WC predicts that CaCuF6 (R-3) (-1.6% biaxial strain in the (0001) plane) has a magnetic moment per atom of 0.12 μB/atom. r2SCAN meta-GGA gives Hg2Mg4S3Se3 (P3m1) a softest optical mode frequency at q = 0 (negative if unstable) of 19.13 1/cm. r2SCAN meta-GGA predicts that Cs2Cd2F4BrCl (I4mm) has a static dielectric constant of 5.4. GGA-PBEsol predicts that Mg3BN3 (P6_3/m) (at 12 GPa) has a computed energy band gap of 2.39 eV. GGA-PBEsol predicts that MnNi2Pt9 (P-3m1) has a magnetic moment per atom of 0.52 μB/atom. DD-RSH-CAM predicts that ZrAs2O6F2 (P-3m1) has a computed energy band gap of 8.57 eV. GGA-PBEsol predicts that Lu2Te3 (P21/m) has a cell volume per atom of 31.9 Å3/atom. HSE06 hybrid DFT predicts that In3Al4P6As (R3m) has a computed energy band gap of 1.88 eV.